DFT results

With PBEsol+U, we obtain for Li2CoSnS4 in Fmm2, orthorhombic a magnetic moment per atom of 0.00 μB per atom.